formula & symmetry & method & result \\
\hline
K3Sn5Cl3F10 & Cmcm & r²SCAN+rVV10 & nearest neighbours (Sn–F) 2.02 Å; nearest neighbours (K–F) 2.62 Å; nearest neighbours (Sn–Cl) 2.82 Å \\
NbCo4Cu & F-43m & DFT-r2SCAN & formation energy 0.02 eV/atom \\
Nb6IrGa & Pm-3 & DFT-r2SCAN & unscreened plasma energy of free electrons 3.48 eV; lowest plasmon 22.04 eV; plasmonic quality −ε1/ε2 at 633 nm 0.33; sunlight absorbed by an opaque piece 33 %; daylight through a 10 nm film 14 %; mean interband ε2 from 800 to 2500 nm 63 \\
Nb2WCo9 & P4/mmm & DFT-r2SCAN & colour CIELAB (L*) 85; colour CIELAB (a*) 0.00; colour CIELAB (b*) -1; colour CIELAB (C*) 1 \\